{"formula": "monoclinic HfO2", "case": "complex formed by a Nb-on-Hf substitution and a S-on-O substitution (NbHf–SO), 0 charge state, spin-1/2, at the O site with 3 Hf neighbors at an average distance of 2.08 Å, near-C1 symmetry", "xc": "PBEsol on HSE06 geometries", "net unpaired spin on all hafnium atoms combined [electrons]": 0.09, "net unpaired spin on all niobium atoms combined [electrons]": 0.66, "net unpaired spin on all oxygen atoms combined [electrons]": 0.22, "net unpaired spin on all sulfur atoms combined [electrons]": 0.03}